## ordered MgHf0.5Zr0.5N2 (P2/m)
MS1 results
formation energy per atom: -1.5 eV/atom

## YCuTl5 (P4/mmm)
r2SCAN meta-GGA results
formation energy per atom: -0.1 eV/atom